At the DFT-HSE06 level, K2PbCl4 (space group Pbam) shows a calculated smallest valence-to-conduction band separation at the same k-point of 4.72 eV, a calculated band gap with SOC of 3.77 eV and a calculated smallest same-k valence-to-conduction gap with SOC of 4.15 eV.
According to DFT-HSE06, Y3NTe3 (space group P21/c) has a calculated smallest valence-to-conduction band separation at the same k-point of 1.82 eV, a calculated band gap with SOC of 1.60 eV and a calculated smallest same-k valence-to-conduction gap with SOC of 1.64 eV.
According to GW (G0W0 from r2SCAN), Y₄Zr₃O₁₂ (yttrium zirconium oxide) (space group #1) has a calculated smallest valence-to-conduction band separation at the same k-point of 6.57 eV, a Z factor at the valence band edge of 0.77, a Z(CBM) of 0.82, a calculated band gap with SOC of 6.50 eV and a calculated smallest same-k valence-to-conduction gap with SOC of 6.57 eV.
According to DFT-HSE06, Cl1 Pb1 S1 Tl1 (space group #156) has a calculated smallest valence-to-conduction band separation at the same k-point of 1.65 eV, a calculated band gap with SOC of 1.23 eV and a calculated smallest same-k valence-to-conduction gap with SOC of 1.35 eV.
According to DFT-HSE06, Ag2 Hg1 S1 Se3 Sn1 (space group #8) has a calculated smallest valence-to-conduction band separation at the same k-point of 0.61 eV, a calculated band gap with SOC of 0.54 eV and a calculated smallest same-k valence-to-conduction gap with SOC of 0.54 eV.
According to DFT-HSE06, Co₂InSnO₆ (cobalt indium tin oxide) (space group #146) has a calculated smallest valence-to-conduction band separation at the same k-point of 3.45 eV and a calculated band gap with SOC of 3.21 eV.
At the DFT-HSE06 level, F2 Fe2 H1 O3 P1 (space group #62) shows a calculated smallest valence-to-conduction band separation at the same k-point of 4.07 eV.
At the DFT-HSE06 level, LiSrUBr₆ (lithium strontium uranium bromide) (space group #163) shows a calculated smallest valence-to-conduction band separation at the same k-point of 3.24 eV.
At the DFT-HSE06 level, Cs₂KZrF₆ (cesium potassium zirconium fluoride) (space group #148) shows a calculated smallest valence-to-conduction band separation at the same k-point of 1.94 eV.
According to DFT-HSE06, ordered RbBr₀.₂₅Cl₀.₇₅ (space group #65) has a calculated smallest valence-to-conduction band separation at the same k-point of 5.89 eV, a calculated band gap with SOC of 5.77 eV and a calculated smallest same-k valence-to-conduction gap with SOC of 5.77 eV.
According to DFT-HSE06, K₂CaMgAs₂ (potassium calcium magnesium arsenide) (space group #115) has a calculated smallest valence-to-conduction band separation at the same k-point of 2.03 eV and a calculated band gap with SOC of 1.91 eV.
At the DFT-HSE06 level, intermetallic FrNa₂Bi (space group #59) shows a calculated smallest valence-to-conduction band separation at the same k-point of 0.24 eV and a calculated band gap with SOC of 0.00 eV.